DFT results

Within r2SCAN + T-matrix and Boltzmann transport, an Er substitutional on Zn in ZnInGaO4 [R3m] (ordered cell, q = +1, no phonon-electron scattering, n_def = 1e20 cm⁻³, isotropic average) (remark: this method missed its lab check on dopants that give free carriers; the defect's scattering is probably a little low; the real, disordered material conducts heat much less well; probably a little high, from the phonon mesh) is found to have a relative decrease in lattice thermal conductivity κL at 300 K of 26 % and an additional thermal resistivity at 300 K of 15 m K/kW. An O atom (bonded to 3 In and 1 Zn; 3.17 Å from the defect) at an O vacancy (charge 0; the missing O was bonded to 3 In; nearest metals In at 1.8 Å, In at 1.8 Å, In at 2.1 Å, Ga at 3.6 Å and Zn at 3.7 Å) in amorphous In-Ga-Zn-O (In:Ga:Zn = 3:1:2) was studied in r2SCAN (remark: not checked against measurements; a learned potential made the glass; with the core hole its sign may differ), where its initial-state O 1s core-level shift (CLS) from the mean O binding energy in the defect-free film equals -0.07 eV and its defect-induced initial-state shift in the O 1s binding energy of the same atom equals 0.01 eV. the gas-phase dissociative electron attachment e⁻ + RhMeF → RhMe + F⁻ was studied in B2GP-PLYP-D3(BJ)//ωB97X-D3(BJ) (remark: not checked against measurements; a ground state's spin is unsure), where its 0 K thermochemical limit for the reaction equals 0.42 eV. Within a mean-field microkinetic model on r2SCAN+rVV10//rev-vdW-DF2 (worse than guessing on published processes), thermal ALD of CuAl2 on Al-terminated θ-CuAl2(001) from Cu(hfac)(vtms), then Al(CH3CH(CH2)CH3)3 (doses: 10 Pa for 2 s then 100 Pa for 10 s, with 5 s purges, hfac: hexafluoroacetylacetonate, vtms: vinyltrimethylsilane, SiC5H12) (remark: this model missed its lab check; the model has no sink for the precursor's carbon, so any that stays limits growth; saturation is unsure, as dense layers rebuild the surface; no growth of CuAl2, with solid Al2O3 favoured; that may be false, as this functional puts deposition too far uphill; the co-reactant alone keeps depositing its own metal) is found to have a net areal density of Al atoms added per cycle at 100 °C of 0.00 atoms/nm², a net areal density of Cu atoms added per cycle at 100 °C of 0.00 atoms/nm², a net areal density of Al atoms added per cycle at 200 °C of 0.00 atoms/nm², a net areal density of Cu atoms added per cycle at 200 °C of 0.00 atoms/nm², a net areal density of Al atoms added per cycle at 300 °C of 0.00 atoms/nm² and a net areal density of Cu atoms added per cycle at 300 °C of 0.00 atoms/nm². A defect pair of a C substitutional on O and a Ge substitutional on Al in alpha-Al2O3 [R-3c] (charge -1, C1 symmetry, local vibrational mode: the 2nd highest of 2) was studied in HSE06 at r2SCAN's lattice (remark: its lab check passed, but had no case like this), where its ν_harm equals 954 cm^-1. The reaction Si-H + HCl → Si-Cl + H2 of one molecule with one Si-H bond in Si40C44H60 model of a-SiC:H at 42 at% H (single 1.48 Å bond chosen as typical, d(Si–H) = 1.48 Å and d(Si–C) = 1.92, 1.93, 2.03 Å at the attacked Si, leaving H coordinated to 1 Si) was studied in transition-state theory on r2SCAN+rVV10 (remark: not checked against measurements; the glass is a bond-switching model; no tunnelling or back reaction), where its log10(A/s⁻¹) at 900 °C (ZPE term included in A) equals 13.4. Within r2SCAN+rVV10, wz-GaN ((0001) growth plane, -3% biaxial strain) (remark: not checked against measurements) is found to have an open-circuit LA velocity along c, vL^D of 8.60 km s⁻¹. Within transition-state theory on rev-vdW-DF2//r2SCAN+rVV10, the reaction HfCp(NMe2)3 → Hf(C5H5)(NMe2)2* + NMe2* (HfCp(NMe2)3 = (cyclopentadienyl)tris(dimethylamido)hafnium) at a full inhibitor layer of diethyl sulfide (bound by Et2S → C2H5S* + C2H5*; 2.5 per nm²) on bare Ru(0001) (1.57 nm² cell, gas at 10 Pa) (remark: not checked against measurements; from a constrained structure, not a true saddle; the inhibitors move aside, over an unknown barrier; with estimated vibrations) is found to have a log10[k(250 °C)/s⁻¹] for the adsorbed precursor state reacting of -14.1. Within r2SCAN+rVV10, a polar o-phase (Pca21) ZrO2 (101) film with 6 layers of metal ions and vacuum on both sides (P along c, 1 F⁻ adsorbed on the P+ surface and 1 F substituting for O on the P− surface per 37 Å²) (remark: not checked against measurements) is found to have a polar displacement ratio u_mid/u_bulk (mid-film component along u_bulk) of 110 %, an in-plane cation–anion polar displacement magnitude δ∥ at the film center of 0.213 Å and a polar displacement Δz (cation minus anion) in the central layers of the slab, toward the positive surface of 0.235 Å. the gas-phase ion-pair formation e⁻ + CuCp(PH3) → Cu(PH3)⁺ + Cp⁻ + e⁻ was studied in ωB97M-V//ωB97X-D3(BJ) (remark: not checked against measurements), where its 0 K thermochemical limit for the reaction equals 7.56 eV. Within scalar-relativistic CCSD(T), an isolated neutral Kr–Nb atom pair (lowest unrestricted SCF solution located) (remark: unlike r2SCAN's) is found to have an excess of α over β electrons at an interatomic distance of 0.6 Å of 1, an excess of α over β electrons at an interatomic distance of 0.7 Å of 1, an excess of α over β electrons at an interatomic distance of 1 Å of 1 and an excess of α over β electrons at an interatomic distance of 1.6 Å of 3. The reaction SiH4(g) + H* → SiH3* + H2(g) (exchange with a surface group; the molecule's Si atom gives one of its own H atoms to the leaving group, and takes the surface's) at a surface Si atom on H-covered Si0.5Ge0.5(001)-(2×1) under −2.0% epitaxial strain, commensurate with Si (in-plane supercell area 2.36 nm²) was studied in r2SCAN+rVV10 (remark: one random arrangement of the alloy), where its ZPE correction to the activation barrier, relative to the adsorbed state equals -0.12 eV, its ΔZPE of the transition state relative to the separated reactants equals -0.09 eV, its zero-point vibrational contribution to ΔE_ads in the pre-reaction state equals 0.04 eV and its ΔE_ZPE of the overall reaction, from separated reactants to separated products equals -0.10 eV.